K₂Bi(IO₃)₅ (#39) by r2SCAN → nearest-neighbour bond length d(I–O) 1.80 angstrom, nearest-neighbour bond length d(Bi–O) 2.38 angstrom, nearest-neighbour bond length d(K–O) 2.76 angstrom
LaSc₂S₄ (lanthanum scandium sulfide) (#63) by HSE06 → calculated band gap 0.00 eV